With DFT (r2SCAN), we obtain for a neutral Zr vacancy in Zr3Ti2Si3 in P63/mcm (32-atom cell) a density of states within about 0.4 eV of the Fermi level of 0.587 states/eV per atom. When bulk ZnS (sphalerite, F-43m) is measured, the band gap is 3.6 eV. Calculations on the (11-20) surface of 9R-zinc monosulfide (3.7 Å film) with hybrid DFT (HSE06) yield a calculated smallest direct gap of 4.287 eV. Calculations on a neutral C interstitial in SnSi5C6 in P3m1 (36-atom cell, from the pure elements) with DFT (PBEsol) (remark: doubtful: it includes the strain energy of another functional's geometry) yield a formation energy of 5.2 eV. Calculations on the (100) surface of Sr2HfSnO6 in I4/m (11.4 Å film) with DFT (PBEsol) yield an electron affinity of 3.4 eV. With PBE0@PBE, we obtain for the (001) surface of tetragonal germanium(IV) oxide (7.2 Å film) an ionization energy of 8.8 eV. With DFT (r2SCAN), we obtain for the (110) surface of TiNbCN in P4/mmm (4.3 Å film) a density of states within about 0.2 eV of the Fermi level of 0.397 states/eV per atom. Calculations on Fe2PtNi9 in P-3m1 with PET-OMat-S (machine-learned potential) (remark: without LO-TO splitting) yield a highest zone-center phonon frequency of 283 cm-1. With DFT (PBE), we obtain for InAlO3 in R3m a calculated band gap of 2.1 eV. Calculations on Hf3Co2Si3 in Cmcm with optB88-vdW (remark: doubtful: it includes the strain energy of another functional's geometry) yield a formation energy of -0.8 eV/atom. With DFT (PBE), we obtain for the (110) surface of SnGe in F-43m (11.0 Å film, hydrogen-capped) an electron affinity of 4.2 eV. Calculations on the (110) surface of ScInN2 in P4/mmm (4.6 Å film) with DFT (PBE) yield an electron affinity of 3.7 eV. With r2SCAN0, we obtain for GaAl5N3P3 in Cm a calculated widest gap near the Fermi level of 1.858 eV and a calculated gap between filled and empty levels of 1.858 eV. Calculations on the (001) surface of wolframite indium orthotantalate in P2/c (7.8 Å film) with r2SCAN+rVV10 yield an ionization energy of 6.9 eV. With r2SCAN+rVV10, we obtain for the (010) surface of SnSiO4 in Cmmm (6.5 Å film) an ionization energy of 7.9 eV. In the lab, SiO2 (phase not stated) shows an electron affinity of 0.9 eV. With MS2, we obtain for the (100) surface of stishovite (silicon(IV) oxide) in P42/mnm (10.5 Å film) an electron affinity of 3.6 eV. Calculations on the (010) surface of disilver selenide in Cmcm (11.6 Å film) with DFT (PBE) (remark: doubtful: it includes the strain energy of another functional's geometry) yield a surface energy of 0.1 J/m2. With DFT (PBEsol), we obtain for TaNbN2 in Pc a shear modulus (Hill average) of 260.2 GPa, a Young's modulus (Hill average) of 626.1 GPa, a highest zone-centre vibration of the computed cell of 600.8 cm⁻¹, an energy of mixing from NbN and TaN in the I41md structure of -3.180 meV/atom, a Poisson's ratio (Hill average) of 0.203 and a longitudinal speed of sound in a polycrystal of 7.704 km/s. With DFT (r2SCAN), we obtain for CaFe2Si4O12 in C2 (remark: not the ground state) a largest spin moment on one atom of 3.986 μB. Calculations on a Ni dopant on a Cr site in CuAlCr4S8 in I-4m2 (1 in 8) with DFT (LDA) yield a net spin moment of the cell of 20 μB and a largest spin moment on one atom of 3.191 μB. With DFT (PBE), we obtain for the (10-10) surface of Pb4S3Se in R-3m (4.9 Å film) a mean distance to the nearest neighbour of 2.778 Å, a distance between the film's outermost nuclei of 3.231 Å and a shortest distance between two atoms of 2.715 Å. With DFT (r2SCAN), we obtain for the (111) surface of IrSi2 in Fm-3m (13.1 Å film) a density of states within about 0.2 eV of the Fermi level of 0.432 states/eV per atom. Calculations on the (001) surface of bcc elemental iron (4.3 Å film) with DFT (PBEsol) yield a density of states within about 0.2 eV of the Fermi level of 1.181 states/eV per atom, a spin polarisation near the Fermi level of -68.41 % and a largest spin moment on one atom of 2.909 μB. With SevenNet-l3i5 (machine-learned potential), we obtain for BiSbAs2O8 in Pm a formation energy of -1.3 eV/atom. With revPBE+D3(BJ), we obtain for the (0001) surface of Cu3Ga in P63/mmc (4.3 Å film) (remark: doubtful: it includes the strain energy of another functional's geometry) a surface energy of 2.1 J/m2. With DFT (PBEsol), we obtain for the (100) surface of TiVO4 in Cmmm (6.4 Å film) a surface energy of 0.3 J/m2. Calculations on Ga2TeSe in R3m with DFT (LDA) (remark: doubtful: the gap is so narrow that the bands may be inverted) yield a mean electron effective mass of 0.08 m_e. Calculations on Ag at a substitutional site in face-centered cubic platinum (1 in 27) with DFT (r2SCAN) yield a lattice constant a of 3.947 Å, a mean distance from the doped site to its 12 nearest neighbours of 2.790 Å and a change in volume per atom of 0.294 %. Calculations on Ti2Rh5Cu2Al5 in P4mm with DFT (r2SCAN) yield a net magnetic moment of 0.0 μB/atom. Calculations on a sheet of GeSb2SeTe3 in R3m (1 layer) with r2SCAN+rVV10 (remark: doubtful: the k-points may have missed a band edge, or a crossing of bands) yield an electron affinity of 4.0 eV. With MACE-MPA-0 (machine-learned potential), we obtain for Au4Ag in R-3m a volume of 18 Å³/atom. Calculations on the (010) surface of Ge2N2O in Cmc21 (5.8 Å film) with DFT (PBE) yield an ionization energy of 6.4 eV. Calculations on the (001) surface of LuN in Fm-3m (7.0 Å film) with TPSS yield an electron affinity of 2.8 eV.